Calculated properties

Task: estimate the rev-vdW-DF2//r2SCAN+rVV10 result for the reaction HfCl4 → HfCl3* + Cl* at a full inhibitor layer of butylphosphonic acid (bound by BuPO3H2 → PC4H10O3* + ½ H2; 5.4 per nm²), less one molecule per cell, on Cu(111) (clean surface) (1.48 nm² cell) (remark: not checked against measurements; the inhibitors move aside, over an unknown barrier; the reference layer relaxed to a lower form).
Answer: energy change of reaction from isolated reactants to adsorbed products -1.30 eV

Q: What does optB88-vdW//rev-vdW-DF2 give for the elementary step C2H4* + * → CH2CH* + H* on tetragonal WSi2(112) with Si termination (remark: not checked against measurements)?
A: The reaction energy with each species adsorbed separately is 0.10 eV.

Task: estimate the r2SCAN+rVV10//rev-vdW-DF2 result for the surface reaction between Al(CH3)3* and MoOCl4* giving Al(CH3)3Cl* and MoOCl3* on molybdenum (321) (remark: this method puts whole depositions too far uphill).
Answer: reaction energy with each species adsorbed separately -0.33 eV

Task: estimate the optB88-vdW//r2SCAN+rVV10 result for the reaction OH* + BuPO3H2 → O2P(OH)Bu* + H2O (BuPO3H2 = butylphosphonic acid) on amorphous Ta2O5 with 4.7 OH per nm² (1.27 nm² cell) (remark: not checked against measurements; one patch of a glass that a learned potential made; the slab has a lower form).
Answer: energy change of reaction from isolated reactants to adsorbed products -2.17 eV, ΔE_rxn (separated reactants → separated products) -0.93 eV and E_des of the gaseous product 1.24 eV

Q: What does r2SCAN+rVV10//rev-vdW-DF2 give for the F-transfer step from adsorbed SiH2F2 to the W(110) surface, SiH2F2* → SiH2F* + F* (remark: not checked against measurements)?
A: The reaction energy with each species adsorbed separately is 0.12 eV.

Q: What does optB88-vdW//rev-vdW-DF2 give for the H-transfer step from adsorbed CH3CH2CH2CH3 to the Ir(111) surface, CH3CH2CH2CH3* → CH3CH2CH2CH2* + H* (remark: not checked against measurements)?
A: The reaction energy with each species adsorbed separately is -0.06 eV.

Q: What does r2SCAN+rVV10//rev-vdW-DF2 give for CH3CH2CH(a) → CH3CH2C(a) + H(a) on CoSi(100)-Co/Si (remark: not checked against measurements; the slab's lower magnetic state isn't used)?
A: The reaction energy with each species adsorbed separately is 0.18 eV.

Task: estimate the optB88-vdW//rev-vdW-DF2 result for the reaction cyclo[CH2CH2CHCHCH]* → CpH* + H* on Si-terminated C49-TiSi2(021) (axes a < c < b) (remark: not checked against measurements).
Answer: reaction energy with each species adsorbed separately 0.11 eV